Calculated properties

Compound  Symmetry  System  Theory  Substitution energy [eV]
Hg7CdTe8  Cm, No. 8  selenium substitutional on tellurium (site 3 of 8), 1 in 24  r²SCAN  -0.05